Calculated properties

Within PBE+D4, trigonal InGa3Al2N6 (space group P3m1) (+1.5% biaxial strain in the (0001) plane) is found to have an electron band mass of 0.17 m_e.
rhombohedral MoS2 (+0.8% uniaxial strain along [11-20]) was studied in r2SCAN+rVV10 (remark: doubtful), where its electron band mass equals 0.65 m_e. Experiment gives MoS2 (P63/mmc) an electron mass of 0.85 m_e (approximate, electron-doped surface layer, density of order 1e13 cm-2, ARPES).
tetragonal LiMgP (space group P4/nmm) was studied in PW91, where its electron band mass equals 0.44 m_e.
Within DFT-PBE, K2S3 (space group Cmc21) is found to have an electron band mass of 0.57 m_e.
Sn2GeSi5 (space group Cmm2) was studied in DFT (r2SCAN), where its electron band mass equals 0.32 m_e.
BaBiO2Cl (space group Cmcm) was studied in r2SCAN+D4, where its electron band mass equals 0.84 m_e.
Within PBE+D3(BJ), monoclinic Zn2Sn3O8 (space group C2/m) (at 3 GPa) is found to have an electron band mass of 0.21 m_e.
Within DFT (r2SCAN), tetragonal Mg2CdZnO4 (space group P4/mmm) is found to have an electron band mass of 0.24 m_e.